Computed values

According to r²SCAN, LiPbAlBi2 (Pmmm) has an average DOS within approximately ±0.2 eV of the Fermi level of 0.503 states/eV per atom.
At the GGA-PBEsol level, Ti3AlSi (Pm-3m) shows an average DOS within approximately ±0.2 eV of the Fermi level of 0.815 states/eV per atom.
At the GGA-PBEsol level, IrCu (R-3m) shows an average DOS within approximately ±0.2 eV of the Fermi level of 1.156 states/eV per atom and a Fermi velocity averaged over the Fermi surface of 3.744 10⁵ m/s.
At the PBE+D3(BJ) level, TaSbCl (P3m1) (at 6 GPa) shows an average DOS within approximately ±0.2 eV of the Fermi level of 0.427 states/eV per atom and a Fermi velocity averaged over the Fermi surface of 5.510 10⁵ m/s.
At the WC level, A15 Mo3Al (Pm-3n) shows an average DOS within approximately ±0.2 eV of the Fermi level of 0.462 states/eV per atom.
At the GGA-PBEsol level, SnSi3C2Ge2 (Cm) shows an average DOS within approximately ±0.2 eV of the Fermi level of 0.243 states/eV per atom.
According to GGA-PBEsol, Ge7C (P-43m) (+1.5% biaxial strain in the (001) plane) has an average DOS within approximately ±0.2 eV of the Fermi level of 0.108 states/eV per atom, a strain energy per atom of 3.689 meV atom⁻¹ and a ⟨σ∥⟩ (tension positive) of 2.020 GPa.
At the rSCAN level, Sn2SbIn (Fm-3m) (remark: doubtful) shows an average DOS within approximately ±0.2 eV of the Fermi level of 0.675 states/eV per atom and a Fermi velocity averaged over the Fermi surface of 9.013 10⁵ m/s.
According to r²SCAN, MgCdTe2 (P4/mmm) (-1% uniaxial strain along [001]) has an average DOS within approximately ±0.2 eV of the Fermi level of 0.163 states/eV per atom, a Fermi velocity averaged over the Fermi surface of 4.072 10⁵ m/s, a strain energy per atom of 0.628 meV atom⁻¹ and a σ_uniaxial (tensile > 0) of -0.788 GPa.
According to GGA-PBEsol, HfW2N3 (I4/mmm) (remark: doubtful) has an average DOS within approximately ±0.2 eV of the Fermi level of 0.507 states/eV per atom.
At the LDA level, rutile CrO2 (P42/mnm) (+1.5% uniaxial strain along [001], other dimensions held) shows an average DOS within approximately ±0.2 eV of the Fermi level of 0.244 states/eV per atom, a spin polarisation near the Fermi level of 99.75 % and a largest local magnetic moment (spin contribution) of 1.970 Bohr magnetons.
According to GGA-PBEsol, KErH2 (P-3m1) has an average DOS within approximately ±0.2 eV of the Fermi level of 1.677 states/eV per atom, a Fermi velocity averaged over the Fermi surface of 0.949 10⁵ m/s, a spin polarisation near the Fermi level of -64.05 % and a largest local magnetic moment (spin contribution) of 2.462 Bohr magnetons.
According to LDA, MoGeSi (I4mm) (+2.4% biaxial strain in the (001) plane, other dimensions held) (remark: doubtful: the average over energy may be far from the value at the Fermi level itself, and can even change the other way) has an average DOS within approximately ±0.2 eV of the Fermi level of 0.119 states/eV per atom.
At the GGA-PBEsol level, Cd7Sn (P4/mmm) (+4.5% shear strain between [001] and [100]) shows an average DOS within approximately ±0.2 eV of the Fermi level of 0.352 states/eV per atom and a shear stress σs of -0.320 GPa.
At the r2SCAN+SOC level, Hf2VTiSi4 (Pm) shows an average DOS within approximately ±0.2 eV of the Fermi level of 0.437 states/eV per atom.
According to LAK, Ni4Si3Ge (Pm) (+3% uniaxial strain along [100]) (remark: doubtful: the k-mesh, or the interpolation on it, may be too coarse) has an average DOS within approximately ±0.2 eV of the Fermi level of 0.278 states/eV per atom.
According to PBE+D3(BJ), TaWSSe3 (P3m1) (+1.5% biaxial strain in the (0001) plane) has an average DOS within approximately ±0.2 eV of the Fermi level of 0.435 states/eV per atom, a strain energy per atom of 5.973 meV atom⁻¹ and a ⟨σ∥⟩ (tension positive) of 3.348 GPa.
At the GGA-PBEsol level, FeCoB2 (P2_1/m) (+1.2% shear strain between [100] and [010]) shows an average DOS within approximately ±0.2 eV of the Fermi level of 0.668 states/eV per atom, a spin polarisation near the Fermi level of -67.26 %, a largest local magnetic moment (spin contribution) of 0.978 Bohr magnetons, a strain energy per atom of 0.666 meV atom⁻¹ and a shear stress σs of 2.365 GPa.
At the WC level, FeCo2Ni (P2/m) shows an average DOS within approximately ±0.2 eV of the Fermi level of 0.875 states/eV per atom, a Fermi velocity averaged over the Fermi surface of 2.974 10⁵ m/s, a spin polarisation near the Fermi level of -56.08 % and a largest local magnetic moment (spin contribution) of 2.545 Bohr magnetons.
According to SCAN, Sc2Pb (P6_3/mmc) has an average DOS within approximately ±0.2 eV of the Fermi level of 1.557 states/eV per atom.
According to RPBE, YHg (Pm-3m) has an average DOS within approximately ±0.2 eV of the Fermi level of 1.036 states/eV per atom and a Fermi velocity averaged over the Fermi surface of 3.632 10⁵ m/s.
At the GGA-PBEsol level, CeCoSi (P4/nmm) shows an average DOS within approximately ±0.2 eV of the Fermi level of 1.615 states/eV per atom, a spin polarisation near the Fermi level of 76.66 % and a largest local magnetic moment (spin contribution) of 0.612 Bohr magnetons.
According to GGA-PBE, Hf3VAlSi3 (Pm) (+3.6% uniaxial strain along [010]) has an average DOS within approximately ±0.2 eV of the Fermi level of 0.347 states/eV per atom.
According to GGA-PBE, CrMoN2 (P4/mmm) (remark: doubtful) has an average DOS within approximately ±0.2 eV of the Fermi level of 0.739 states/eV per atom, a Fermi velocity averaged over the Fermi surface of 3.531 10⁵ m/s, a spin polarisation near the Fermi level of 4.27 % and a largest local magnetic moment (spin contribution) of 2.441 Bohr magnetons.